First-principles data

crystal, symmetry, case, method, density of states within about 0.4 eV of the Fermi level [states/eV per atom]
AgAu5, P4/mmm, "neutral gold vacancy (V_{Au}) (site 2 of 3), simulation box of 24 atoms", r2SCAN+SOC, 0.301